| Crystal | Case | Method | Remark | Arrhenius activation energy of molecular desorption (250 °C) [eV] | Log10 of the rate constant of molecular desorption in s⁻¹ (150 °C) | Log10 of the rate constant of molecular desorption in s⁻¹ (250 °C) | Log10 of the rate constant of molecular desorption in s⁻¹ (350 °C) | Log10 of the rate constant of molecular desorption in s⁻¹ (450 °C) |
|---|---|---|---|---|---|---|---|---|
| SiOCH model surface of methylated a-SiO₂ (2.8 Si-CH₃/nm², 1.4 OH/nm²) | pentanenitrile adsorbed, lateral cell area: 1.45 nm² | transition-state theory on ωB97M-V//r2SCAN+rVV10 | not checked against measurements; one patch of a glass that a learned potential made; the slab may have a lower form | 0.84 | 7.5 | 9.5 | 10.8 | 11.7 |